Computed values

With r2SCAN, of the electrons alone, we obtain for LiBe3AlS5 in Pna21 an index of refraction of 2.151 and a birefringence Δn of 0.020. Calculations on RbNbB2O6 in Pmn21 with r2SCAN, of the electrons alone, at long wavelengths yield an index of refraction of 1.779 and a birefringence Δn of 0.047. Experiment gives RbNbB2O6 (phase not stated) a refractive index of 1.802 (at 589 nm, greatest principal value). Calculations on AcBiSb2O8 in C2 with r2SCAN, of the electrons alone, at long wavelengths yield an index of refraction of 2.093 and a birefringence Δn of 0.075. With r2SCAN, of the electrons alone, at long wavelengths, we obtain for TiGeO4 in Pmmm an index of refraction of 2.341 and a birefringence Δn of 0.226.